crystal	space group	functional	remark	result
Mn2AuC	P63/mmc	r2SCAN meta-GGA	-	largest spin moment within a sphere 2.75 μB; mean spin splitting in the top 1 eV of filled states 0.045 eV; mean spin splitting in the bottom 1 eV of empty states 0.052 eV; largest spin polarisation of a current 0.0 %; best other order less best altermagnet 3.8 meV per magnetic atom
CaMg4Ag2	P42/mnm	r2SCAN meta-GGA	-	permittivity at 633 nm (ε1) -19; permittivity at 633 nm (ε2) 14
HfNb2Al2	P4/mbm	r2SCAN meta-GGA	-	nearest neighbours (Al–Al) 2.51 Å; nearest neighbours (Nb–Al) 2.69 Å; nearest neighbours (Hf–Al) 2.85 Å
NH4PH2Se2	Cmme	r2SCAN+rVV10	-	electron effective mass 0.39 electron masses
Ag2SnF7	C2/c	r2SCAN meta-GGA	-	elastic constant (C44) 13.4 GPa; elastic constant (C55) 19.8 GPa; elastic constant (C66) 28.9 GPa; elastic constant (C15) 12.9 GPa; elastic constant (C25) 6.8 GPa; elastic constant (C35) 5.2 GPa
RaNp(PO4)2	C2/c	r2SCAN meta-GGA	-	electron density of states mass 27 m_e; effective density of conduction states at 300 K 3.4e+21 per cm³; distance to the next conduction band of its spin 0.27 eV; hole mass 30 m_e; hole density of states mass 18 m_e; effective density of valence states at 300 K 1.9e+21 per cm³
Sr5Mg4Ag	P4/mmm	r2SCAN meta-GGA	-	interband ε2 (3 eV) 4.9; interband ε2 (5 eV) 1.8
YAu3	Fm-3m	r2SCAN meta-GGA	-	mean Bader basin volume (Y) 13.9 Å³; mean Bader basin volume (Au) 22.1 Å³
Ni3Te2	Ibam	r2SCAN meta-GGA	-	electrons per atom (filled shells, Ni 3d) 8.9; band centre from the Fermi level (filled shells, Ni 3d) -1.87 eV; electrons per atom (filled shells, Te 5s) 1.8; band centre from the Fermi level (filled shells, Te 5s) -12.62 eV; electrons per atom (filled shells, Te 5p) 4.3; band centre from the Fermi level (filled shells, Te 5p) -4.79 eV
Eu4B4O11F2	C2/c	r2SCAN shifted to the HSE06 gap	-	refractive index at long wavelengths 1.98; electronic permittivity 3.93; refractive index at 589 nm 2.11; birefringence at long wavelengths 0.101; birefringence at 589 nm 0.141; Abbe number 5.8
RbLiCeBr6	P-31c	r2SCAN+rVV10	-	field gradient Vzz (Rb) -1.23 ×10²¹ V/m²; field gradient's asymmetry (Rb) 0.00; quadrupole coupling size (Rb) 3.98 MHz; highest NQR line (Rb) 1.99 MHz; field gradient Vzz (Li) -0.01 ×10²¹ V/m²; field gradient's asymmetry (Li) 0.00
SrTi2O5	Cmcm	r2SCAN + SOC	-	valence spin splitting 0.00 meV; valence spin splitting coefficient α 0.00 eV Å; conduction spin splitting 0.00 meV; conduction spin splitting coefficient α 0.00 eV Å
CsPuSnTe3	P21/m	r2SCAN+rVV10	-	formation energy -1.06 eV per atom
CaLaPdSn2	C2/m	r2SCAN meta-GGA	-	absorption of a small sphere in water (400 to 700 nm) 17 μm²/μm³; absorption of a small sphere in water (700 to 1350 nm) 5.7 μm²/μm³
InSnSe2	I4mm	r2SCAN+rVV10	-	absorption of a small sphere in water (400 to 700 nm) 10 μm²/μm³; absorption of a small sphere in water (700 to 1350 nm) 4.0 μm²/μm³
Rb2VBrCl6	C2	r2SCAN+rVV10	-	hole mass (along b) 23 m_e
neptunium(III) sulfide	Pnma	r2SCAN meta-GGA	-	nearest neighbours (Np–S) 2.83 Å
Ti3Pt4Si4	Immm	r2SCAN meta-GGA	-	states at the Fermi level 0.49 per eV per atom
NaLiHfCl6	P-31c	r2SCAN+rVV10	-	electron effective mass 5.90 electron masses
Ca2TiO(PO4)2	Cc	r2SCAN meta-GGA	-	electron effective mass 4.40 electron masses
MgPt4Al3	Pmma	r2SCAN meta-GGA	-	states at the Fermi level 0.25 per eV per atom
C8H8CoN4O2S2	P21/c	r2SCAN+rVV10	-	energy above hull 371 meV/atom; cohesive energy 4.71 eV/atom; density 1.92 g/cm³
MgHf3Pd4	P4/mmm	r2SCAN meta-GGA	-	unscreened plasma energy of free electrons 5.33 eV; least unscreened plasma energy over polarisations 5.22 eV; lowest plasmon 12.14 eV; plasmonic quality −ε1/ε2 at 633 nm 0.56; sunlight absorbed by an opaque piece 38 %; daylight through a 10 nm film 50 %
MnPtZn2	Fm-3m	r2SCAN + SOC	-	orbital moments (spins along a, Mn) 0.019 μB; orbital moments (spins along a, Pt) 0.027 μB
V3GaN	Cmcm	r2SCAN + SOC	-	magnetic anisotropy constant 0.073 MJ/m³; magnetic anisotropy energy 0.0090 meV per magnetic atom
KLiCd3O4	Cm	r2SCAN meta-GGA	-	field gradient Vzz (K) 2.73 ×10²¹ V/m²; field gradient's asymmetry (K) 0.24; quadrupole coupling size (K) 3.99 MHz; highest NQR line (K) 2.01 MHz; field gradient Vzz (Li) -0.115 ×10²¹ V/m²; field gradient's asymmetry (Li) 0.73
Y2Rh6P	Fm-3m	r2SCAN meta-GGA	-	formation energy -0.89 eV per atom
CeRuS3	Pnma	r2SCAN + SOC	-	r2SCAN gap with the coupling 0.30 eV
Sr2ZnInO5	Cmc21	r2SCAN meta-GGA	-	gap slope with pressure 0.5 meV/GPa; calculated gap slope with log volume -0.06 eV; calculated least direct gap slope with log volume -0.06 eV; log moment slope with log volume 0.15; hydrostatic bulk modulus 115 GPa
SrGdCuTe2Se	Cmcm	r2SCAN+rVV10	-	electron mass (along a) 0.29 m_e; electron mass (along b) 0.76 m_e; electron mass (along c) 1.4 m_e
Sc4AsS3	Cmmm	r2SCAN meta-GGA	metallic, and in good metals electrons carry most of the heat	bulk over shear modulus 1.63; longitudinal sound speed 6.80 km/s; transverse sound speed 3.95 km/s; mean sound speed 4.38 km/s; Debye temperature 494 K; minimum lattice thermal conductivity 1.2 W/(m K)
Zn2InGa6	P4/mmm	r2SCAN meta-GGA	-	unscreened plasma energy of free electrons 9.59 eV; least unscreened plasma energy over polarisations 8.48 eV; lowest plasmon 13.05 eV; plasmonic quality −ε1/ε2 at 633 nm 2.2; sunlight absorbed by an opaque piece 10 %; daylight through a 10 nm film 9 %